{"formula": "Ca(SCN)2", "sg": "C2/c, no. 15", "xc": "DFT (r2SCAN)", "pressure derivative of the highest mode frequency [cm-1/GPa]": 7.4, "mode Grüneisen parameter γ of the highest optical phonon": 0.11, "minimum mode Grüneisen parameter γ_min (ω ≥ 50 cm-1)": -0.14, "B [GPa]": 30}
{"formula": "CrGe", "sg": "P213", "xc": "DFT (r2SCAN)", "pressure derivative of the highest mode frequency [cm-1/GPa]": 5.9, "mode Grüneisen parameter γ of the highest optical phonon": 1.54, "minimum mode Grüneisen parameter γ_min (ω ≥ 50 cm-1)": 1.4, "B [GPa]": 74}
{"formula": "C40 TaGe2", "xc": "DFT (r2SCAN)", "pressure derivative of the highest mode frequency [cm-1/GPa]": 2.4, "mode Grüneisen parameter γ of the highest optical phonon": 1.54, "minimum mode Grüneisen parameter γ_min (ω ≥ 50 cm-1)": 1.2, "B [GPa]": 162}
{"formula": "Ga3AlN4", "sg": "Cm, no. 8", "xc": "DFT (r2SCAN)", "pressure derivative of the highest mode frequency [cm-1/GPa]": 4.4, "mode Grüneisen parameter γ of the highest optical phonon": 1.23, "minimum mode Grüneisen parameter γ_min (ω ≥ 50 cm-1)": -0.2, "B [GPa]": 201}
{"formula": "MgMnTeO6", "sg": "P312, no. 149", "xc": "r2SCAN+U", "pressure derivative of the highest mode frequency [cm-1/GPa]": 4.2, "mode Grüneisen parameter γ of the highest optical phonon": 0.76, "minimum mode Grüneisen parameter γ_min (ω ≥ 50 cm-1)": -0.34, "B [GPa]": 126}
{"formula": "Bi4Ge3O12", "sg": "I-43d, no. 220", "xc": "DFT (r2SCAN)", "pressure derivative of the highest mode frequency [cm-1/GPa]": 4.5, "mode Grüneisen parameter γ of the highest optical phonon": 0.31, "minimum mode Grüneisen parameter γ_min (ω ≥ 50 cm-1)": -0.8, "B [GPa]": 58}
{"formula": "L12 MgAg3", "sg": "Pm-3m", "xc": "DFT (r2SCAN)", "pressure derivative of the highest mode frequency [cm-1/GPa]": 4.9, "mode Grüneisen parameter γ of the highest optical phonon": 1.98, "minimum mode Grüneisen parameter γ_min (ω ≥ 50 cm-1)": 1.98, "B [GPa]": 88}
{"formula": "WMoS4", "sg": "Cmm2, no. 35", "xc": "r2SCAN+rVV10", "pressure derivative of the highest mode frequency [cm-1/GPa]": 1.8, "mode Grüneisen parameter γ of the highest optical phonon": 0.14, "minimum mode Grüneisen parameter γ_min (ω ≥ 50 cm-1)": -0.1, "B [GPa]": 37}